Crystal  Space group  System  Functional  Remark  Result
C₂₄H₁₈N₆  P-1  under an applied pressure of 1.5 GPa  LDA  doubtful: the gap is so narrow that the bands may be crossed or inverted  computed energy band gap 0.14 eV
Ru₂PtNiAl₄  P4mm  -  MACE-MPA-0 (machine-learned potential)  -  enthalpy of formation -0.77 eV/atom
TiPtPb  F-43m  cell parameters taken from HfPtPb  vdW-DF3-opt2  -  shear modulus (VRH average) 37.41 GPa; E_Hill 98.80 GPa; C11 135.1 GPa; C12 70.11 GPa; C44 41.11 GPa
Re₂SSe₃  P3m1  -  rev-vdW-DF2  doubtful: it relaxed to a cell whose proportions differ from the given one's by over 8%  C33 60.34 GPa; C44 16.69 GPa; Poisson's ratio (Hill) 0.264
Li₂AgTaSe₂S₂  Fmm2  -  PBEsol  -  enthalpy of formation -0.82 eV/atom
HfTiN  P4/nmm  cell parameters taken from HfCrN  r2SCAN  doubtful  θ_D^el 493.6 K
C54 TiSi2  Fddd  +0.75% shear strain between [100] and [001]  MS-B86bl  -  electronic DOS in a window of about ±0.2 eV centered on the Fermi energy 0.354 states/eV per atom; elastic strain energy 0.275 meV per atom; shearing stress 0.809 GPa
RbLiAg2Se2  C2/m  -  r²SCAN+D3(BJ)-ATM  -  m_h* (harmonic average over directions) 0.655 m_e
Ag₂AlGaS₄  I-42m  -  r2SCAN  -  C13 59.30 GPa; C33 103.0 GPa; C44 25.23 GPa; Poisson's ratio (Hill) 0.359; aggregate compressional wave velocity V_P 4.815 km/s; polycrystalline shear wave velocity 2.259 km/s
Ba₂IrPtIn₄  Amm2  uniaxial [010] strain of -1%  r2SCAN  -  elastic strain energy 0.551 meV per atom; uniaxial stress (tension positive) -0.627 GPa
CsCl-type PdAl  -  (001) in-plane biaxial strain of -0.8%  HSE06  -  electronic DOS in a window of about ±0.2 eV centered on the Fermi energy 0.258 states/eV per atom; mean Fermi speed 12.75 10⁵ m/s
Ag₂LiSbS₄  I-42m  -  HSE06  -  enthalpy of formation -0.43 eV/atom
LaYGeN2O2  P3m1  -  HSE06  -  CBM effective mass 0.60 m_e
LiFeBr₂I₂  C2  (001) in-plane biaxial strain of -1.5%  HSEsol  -  CBM effective mass 7.51 m_e
VGaF₃  Pm-3m  -  PBEsol  -  enthalpy of formation -1.99 eV/atom
Sc₂FeRu₃C₂P₂  Cm  (100) in-plane biaxial strain of +0.8%  r2SCAN  -  d_max from Sc to its first coordination shell 2.564 Å; (100) out-of-plane strain -0.796 %
MgHgSe2  I-42d  -  r²SCANh  -  computed energy band gap 1.74 eV
HfTiTe₄  Imma  -  r²SCAN+rVV10  -  electronic DOS in a window of about ±0.4 eV centered on the Fermi energy 0.341 states/eV per atom
Ta₃NbW₂Ru₂  Pmm2  -  MS-B86bl  -  electronic DOS in a window of about ±0.2 eV centered on the Fermi energy 0.416 states/eV per atom
FePd₇  Fm-3m  -  MEAM (force field)  -  mean atomic volume 14.5 A^3/atom
CsRb₂CdF₅  Immm  (100) in-plane biaxial strain of -1.5%  r2SCAN  -  computed energy band gap 5.14 eV
Li₄HF₃  Pm-3m  uniaxial [111] strain of -0.75%  r2SCAN  -  computed min. direct gap 8.112 eV
ScY6GaN8  P3m1  -  HSE06  -  computed min. direct gap 2.081 eV; m_h* (harmonic average over directions) 0.349 m_e; median optical transition energy E_med 6.707 eV
Ti₆Co₅Ir  Immm  -  r2SCAN  -  electronic DOS in a window of about ±0.4 eV centered on the Fermi energy 0.639 states/eV per atom; spin polarization near E_F 65.09 %; maximum atom-resolved spin moment 1.467 μ_B
TaRu₂Co  Pmm2  -  r²SCAN+rVV10  -  computed energy band gap 0.00 eV
Cu₄CdHgCl₈  Amm2  -  GFN1-xTB (tight binding)  doubtful  m_h* (harmonic average over directions) 4.691 m_e
MgCd₃S₂Se₂  R3m  (0001) in-plane biaxial strain of +2%  HSE06  -  mean atomic volume 21.5 A^3/atom
Ti₄FeAu₃  P4/mmm  (110) in-plane biaxial strain of +1.5%  PBEsol  -  mean atomic volume 15.5 A^3/atom
Mn₂Ti₃GaS₈  R-3m  -  PBEsol  not the ground state; without LO-TO splitting  ω_max(Γ) 390 cm-1
Ta₂MoAl₇Co  Cm  -  PBEsol  -  θ_D^el 453.3 K
NbW₂S₃Te₃  Cm  (100) in-plane biaxial strain of +2.4%  mBEEF  -  electronic DOS in a window of about ±0.2 eV centered on the Fermi energy 0.355 states/eV per atom
In₂ZnSnSe₄  I-42m  -  HSE12  -  mean atomic volume 27.1 A^3/atom